DFT results

Within r2SCAN+U, RaLa3Ni2O8 (Amm2, No. 38) is found to have an electron effective mass of 0.42 electron masses.
Within r²SCAN, RbBeVSe3 (Cmcm) is found to have an electron effective mass of 1.50 electron masses.
Within r²SCAN, Rb2RhTe3O12 (R-3m, No. 166) is found to have an electron effective mass of 9.30 electron masses.
Within r²SCAN, AgCrSnSe4 (Imma) is found to have an electron effective mass of 0.20 electron masses.
K2Cr3O10 (P21/c, No. 14) was studied in r²SCAN, where its electron effective mass equals 30.00 electron masses.
Within r²SCAN, double perovskite LiBa2ReO6 is found to have an electron effective mass of 1.10 electron masses.
Within r²SCAN, Ca2SnRuO6 (P21/c, No. 14) is found to have an electron effective mass of 4.60 electron masses.
Within r2SCAN+U, ZnMn2O4 (I41/a, No. 88) is found to have an electron effective mass of 1.40 electron masses.
Within r2SCAN+rVV10, NaAgOsBr6 (P-31c, No. 163) is found to have an electron effective mass of 7.50 electron masses.
C11H11N3O7 (P-1, No. 2) was studied in r2SCAN+rVV10, where its electron effective mass equals 2.70 electron masses.
Within r2SCAN+rVV10, CsPuGeTe3 (P21/m) is found to have an electron effective mass of 0.83 electron masses.
CuGaSeS (Cc, No. 9) was studied in r²SCAN, where its electron effective mass equals 0.14 electron masses.
Rb2HfBr4Cl2 (C2/m, No. 12) was studied in r2SCAN+rVV10, where its electron effective mass equals 1.60 electron masses.
MgZn2Te3 (Cc, No. 9) was studied in r2SCAN+rVV10, where its electron effective mass equals 0.16 electron masses.
SrVO2(PO4) (P21/c, No. 14) was studied in r²SCAN, where its electron effective mass equals 13.00 electron masses.
Within r²SCAN, NaH (Pm-3m, No. 221) is found to have an electron effective mass of 0.46 electron masses.
K2(HCO3)F·H2O (P21/m, No. 11) was studied in r²SCAN, where its electron effective mass equals 0.61 electron masses.
Within r2SCAN+rVV10, Pb5SnBr12 (C2/m, No. 12) is found to have an electron effective mass of 0.47 electron masses.
LiGdSeS (R3m, No. 160) was studied in r²SCAN, where its electron effective mass equals 0.58 electron masses.
Sm(HCO2)3 (R3m, No. 160) was studied in r²SCAN, where its electron effective mass equals 1.30 electron masses.
K2[B(OH)3](C2O4) (Pnma, No. 62) was studied in r2SCAN+rVV10, where its electron effective mass equals 3.30 electron masses.
K3NaPd2F9 (P-3m1, No. 164) was studied in r²SCAN, where its electron effective mass equals 7.40 electron masses.
KMoO2(AsO4) (Pnma, No. 62) was studied in r²SCAN, where its electron effective mass equals 3.00 electron masses.
Within r2SCAN+rVV10, BaYAgTe2Se (Cmcm, No. 63) is found to have an electron effective mass of 0.53 electron masses.